Computed values

Crystal; Space group; System; expt.; Theory; Calculated band gap [eV]
(112̄0)-oriented Al1 B2 Ga2 P5 surface; #160; d_slab = 7.2 Å; -; HSE; 1.66
wurtzite CdSe; P63mc; -; band gap = 1.75 eV (298 K); HSEsol; 1.48
C2 Hf3 N1; #71; -; -; AM05; 0.00
Ni2GaAl; Fm-3m; (110) surface, 4.1 Å film; -; r²SCAN; 0.00
Ba2 S3; #109; -; -; GGA-PBE; 1.61
L12 PdCu3; Pm-3m; (111) surface, 8.6 Å film; bulk PdCu3 (Fm-3m): band gap = 0 eV (a metal, no gap); PW91; 0.00
Sn2Sb2Se5; Cm; (010) surface, 11.8 Å film; -; HSEsol; 1.52
(100)-oriented ordered TiGe₀.₅Si₁.₅ surface; #5; d_slab = 8.4 Å; -; WC; 0.00